Computed values

At the GGA-PBEsol level, α-Ti (space group P63/mmc) (-1.6% biaxial strain in the (0001) plane) shows a strain perpendicular to the (0001) plane of 1.436 %. According to GGA-PBEsol, calcite CaCO3 (space group R-3c) (-0.8% biaxial strain in the (0001) plane) has a strain perpendicular to the (0001) plane of 1.120 %. At the GGA-PBEsol level, hcp hafnium (space group #194) (-2% isotropic strain within the (0001) plane) shows a strain perpendicular to the (0001) plane of 1.431 %. According to GGA-PBEsol, BGaPSb (space group #156) (+4.5% isotropic strain within the (0001) plane) (remark: doubtful) has a strain perpendicular to the (0001) plane of -0.840 %. According to GGA-PBEsol, alpha-quartz silica (space group #152) (-1.2% isotropic strain within the (0001) plane) has a strain perpendicular to the (0001) plane of 0.238 %. According to GGA-PBEsol, sodium indate (NaInO$_{2}$) (space group #166) (+1.2% isotropic strain within the (0001) plane) has a strain perpendicular to the (0001) plane of -0.751 %. At the rev-vdW-DF2 level, graphite (carbon) (space group #194) (+1.2% isotropic strain within the (0001) plane) shows a strain perpendicular to the (0001) plane of 0.193 %. According to GGA-PBEsol, ScInGaN3 (space group P3m1) (+2.25% biaxial strain in the (0001) plane) (remark: doubtful) has a strain perpendicular to the (0001) plane of -1.129 %.